Computed values

LDA on PBEsol geometries predicts that a random distribution of interstitial carbon in Al3Sc [No. 221] (c = 12.0/100 per lattice site) has a density of states at the Fermi level of 0.36 states/(eV atom).

PBEsol on rescaled r2SCAN geometries predicts that a free-standing (110) slab, 0.38 nm thick, of CoSi2 [No. 225] (2 monolayers) has a density of states at the Fermi level of 0.570 states/(eV atom).

r2SCAN predicts that a freestanding 0.56-nm-diameter nanowire oriented along the [111] direction of Rh [No. 225] (12-atom repeat unit) (remark: a lower magnetic state may have been missed; magnetic here, unlike the bulk, perhaps spuriously; another spin state competes) has a density of states at the Fermi level of 0.914 states/(eV atom).

PBEsol + non-self-consistent spin-orbit coupling on rescaled r2SCAN geometries gives a freestanding 0.6-nm-diameter nanowire oriented along the [111] direction of Mo3Al [No. 223] (wire stoichiometry Al4Mo12, 16 atoms in the 1D unit cell) (remark: functionals differ widely on its moments; its moments gain little, and may vanish with more k-points; run without spin, though it may be magnetic) a density of states at the Fermi level of 0.966 states/(eV atom).

PBEsol predicts that Zr lattice sites left vacant at random in Al3Zr [No. 139] (tetragonal D0_23, overall defect site fraction 12.0/100, or 48% on the zirconium sublattice) (remark: a cell changed shape, which a film might not allow) has a density of states at the Fermi level of 0.40 states/(eV atom).

LDA on PBEsol geometries predicts that random substitution of nitrogen by oxygen in Ta2N [No. 164] (18% of N sites, equivalent to 6.1 per 100 total lattice sites) (remark: a cell changed shape, which a film might not allow) has a density of states at the Fermi level of 0.49 states/(eV atom).

LDA on PBEsol geometries gives Al2Ti with an amorphous structure (melt-quench model) (remark: a learned potential made the glass) a density of states at the Fermi level of 0.69 states/(eV atom) and an energy above the Cmmm crystal of 0.245 eV/atom.

r2SCAN on PBEsol geometries predicts that randomly placed Si atoms on Pd sites in Pd2Si [P-62m] (12.2 per 100 lattice sites, or 18% of the Pd sites) (remark: the lattice partly rebuilt itself on relaxing; a cell changed shape, which a film might not allow) has a density of states at the Fermi level of 0.29 states/(eV atom).

r2SCAN on PBEsol geometries predicts that random substitution of silicon by rhodium in RhSi [No. 62] (12% of Si sites, equivalent to 6.0 per 100 total lattice sites) (remark: many defects may have changed form on relaxing; a cell changed shape, which a film might not allow) has a density of states at the Fermi level of 0.42 states/(eV atom).

LDA on PBEsol geometries gives Al3Li with an amorphous structure (melt-quench model) (remark: a learned potential made the glass) a density of states at the Fermi level of 0.37 states/(eV atom) and an energy above the Pm-3m crystal of 0.107 eV/atom.

LDA on PBEsol geometries gives random substitution of nitrogen by carbon in TiN [No. 225] (6% of N sites, equivalent to 2.9 per 100 total lattice sites) a density of states at the Fermi level of 0.38 states/(eV atom).

PBEsol predicts that random substitution of nitrogen by chlorine in ZrN [No. 225] (6% of N sites, equivalent to 2.9 per 100 total lattice sites) has a density of states at the Fermi level of 0.34 states/(eV atom).